Formula & Symmetry & System & Functional & Remark & Result \\
\hline
α-cristobalite SiO2(101) with 4.9 single silanols per nm² & - & band of the bend of OH bonded to Si (the highest in wavenumber of 3 such; one mode per cell) at the reacting site before the step Sn-O-H* + HfCl4 → Sn-O-HfCl3* + HCl (earlier: SnCl4 binds at O-H and loses Cl as HCl, then H2O replaces the grafted group's Cl with OH, releasing HCl (three times)), 1.6 nm² cell & rev-vdW-DF2 & such values missed their lab check in r2SCAN+rVV10 & vibrational frequency in the harmonic approximation 1083 1/cm \\
first transition state in the aqueous oxidation of the Si-Si bond of SiH(SiH3)F-SiH3 (a cluster model of silicon) by H2O2 with HCl & - & 3 further explicit waters, etchant at 1 mol/L, its parts already together, multistep oxidation; at this point: Si-O forms and H transfer & B3LYP-D4/C-PCM & - & r(Si–Si_leaving) 2.352 angstrom; modulus of the imaginary frequency ω$_i$ 417 1/cm; Si···O distance for the bond being formed 2.053 angstrom; angle between the incoming and leaving groups at the reaction center 92 degrees \\
hydroxylated anatase TiO$_2$(001), OH_t density = 4.7 nm⁻² (t = terminal) & - & reaction OH* + EtOH → OEt* + H2O (surface group's replacement), surface supercell of 1.28 nm² & r2SCAN+rVV10 & - & TS distance between the H and O atoms that become bonded 1.24 angstrom; TS distance between the Ti and O atoms that become bonded 1.95 angstrom; TS bond length of the O–H bond that is cleaved 1.17 angstrom; TS bond length of the Ti–O bond that is cleaved 2.47 angstrom; lower bound on the magnitude of the imaginary frequency at the transition state 675 1/cm \\
Ta2Si & I4/mcm & free-standing 0.73 nm thick (110) film, 7 atomic layers, both faces Ta-terminated and cut 0.75 Å above the next Si layer, 300 K, current along [001] & PBEsol + non-self-consistent spin-orbit coupling on rescaled r2SCAN geometries & not checked against measurements & ballistic electrical conductance per unit width with a rigid -0.2 eV shift of the Fermi level 4.77 G₀/nm; ballistic electrical conductance per unit width with a rigid -0.1 eV shift of the Fermi level 4.54 G₀/nm; ballistic electrical conductance per unit width with a rigid +0.1 eV shift of the Fermi level 5.80 G₀/nm; ballistic electrical conductance per unit width with a rigid +0.2 eV shift of the Fermi level 6.06 G₀/nm \\
bixbyite In$_2$O$_3$ & Ia$\bar{3}$ & zinc–vacancy defect pair (ZnIn–VIn), 6-fold O-coordinated In site (mean distance 2.18 Å) and 6-fold O-coordinated In site (mean distance 2.19 Å), total magnetic moment 3 μB for q = +1 and 2 μB for q = 0 & DD-r2SCAN & the same atoms are lower as another defect; the spin is unsure; the carrier changes its orbital on the way; from an extrapolated curve; such barriers missed their lab check, and real ones can be far lower & ΔE$_b$ for electron capture, q = +1 (classical, from potential energy curves along the configuration coordinate) 0.22 eV \\
bare Cu$_2$O(111) surface & - & C atom (in C6H16NSi; bonded to 3 H and C; one of 4 alike) of reacted SiH3(NiPr2) (split into C6H16NSi (on Cu and O) and H (on Cu)), θ = 0.81 nm⁻² & r2SCAN ΔSCF on r2SCAN+rVV10 geometries & not checked against measurements; another termination may be more stable; the surface is metastable, as it has a lower form; includes a rearrangement of the slab; other products may be lower & C 1s binding energy shift relative to C bonded to 3 H and C in gas-phase SiH$_3$(NiPr$_2$) -0.21 eV; C 1s BE shift due to initial-state effects (ref. C bound to 3 H and C in SiH$_3$(NiPr$_2$) vapour) 1.35 eV; core-hole screening contribution to the C 1s binding energy shift with respect to C bound to 3 H and another C in gaseous SiH$_3$(NiPr$_2$) -1.56 eV \\
monoclinic HfO$_2$ & P2$_1$/c & strontium–lithium defect pair (Sr$_\text{Hf}$–Li$_\text{i}$), μ$_{tot}$(q = +1) = 0 μB, μ$_{tot}$(q = 0) = 1 μB & DD-r2SCAN & one charge is never the lowest (negative U) & mass-weighted displacement ΔQ between charge states +1 and 0 7.90 amu^½ Å; maximum ionic displacement between the +1 and 0 charge states 1.51 angstrom \\
ZnS in the cubic F-43m structure with 3.12% of the S atoms replaced by Cl (8.0×10²⁰ cm⁻³) & - & without spin-orbit coupling, periodic arrangement of neutral dopant atoms, undoped bulk r2SCAN cell dimensions & LAK on r2SCAN geometries & not checked against measurements & doped-to-undoped band velocity ratio at the Fermi surface, corrected for supercell band folding 0.95; unfolded-band spectral weight at k$_F$ 88 %; Cl band character at E$_F$ 4.2 %; host band weight on the substitution site before doping (at the Fermi surface) 1.7 % \\
GaN(0001) with 3 F per 4 outermost Ga atoms & - & ligand transfer F* + Si(CH3)4 → CH3* + SiF(CH3)3, which hands CH3 to a top Ga atom (originally bonded to 3 N and 3 F), cell area 1.40 nm² & r2SCAN+rVV10 & this method missed its lab check on barriers; a higher saddle may lie on the way; the polar slab has an unscreened field & energy barrier from the adsorbed state 0.61 eV; energy of the TS referenced to the separated reactants -0.52 eV; reverse barrier from the adsorbed products 1.16 eV \\
bare m-ZrO$_2$($\bar{1}$11) surface & - & surface O atom (bonded to 2 Zr, and to Si of the adsorbate; level with the adsorbate-free surface's top heavy atom) beside intact adsorbed trisilylamine, θ = 0.75 nm⁻² & r2SCAN on r2SCAN+rVV10 geometries & at best metastable, as a reacted form is lower & ground-state QTAIM charge of O -1.45 e; QTAIM charge of O in the presence of the core hole, including the hole's charge -0.88 e \\
rutile SnO2 & P42/mnm & C on O's site, charge -1, 1 unpaired electron, no free-carrier scattering, averaged over directions & HSE06 (partly with r2SCAN force constants) + T-matrix and Boltzmann transport & the same calculation in r2SCAN missed its lab check on dopants that give free carriers; the defect's scattering is probably a little low; leaves out scattering by the defect's spin or reorientation & defect concentration n$_d$ that lowers κ$_L$ by 10% at 300 K 1.1e+20 per cm³ \\
interstitial Re inside the layer in free-standing monolayer 2H-MoS2 & - & - & rev-vdW-DF2 & - & favoured charge state q for E$_F$ in the middle of the gap 0.00 e \\